the elementary step CH₂CHCHC* + O* → CHCHCHC* + OH* on Ru(101̄1) was studied in RPBE//rev-vdW-DF2 (remark: not checked against measurements), where its reaction energy (each species adsorbed separately) equals 0.25 eV.
Within r2SCAN+rVV10, the etch step *MoF2 + *F → MoF3(g) (the Mo is an adatom, and takes F from the terrace) on Mo(110) with its terrace covered by 0.9 F per nm² (surface area of 1.12 nm² per cell) (remark: not checked against measurements) is found to have a reaction energy (to the adsorbed product in its lowest form found) of 0.51 eV.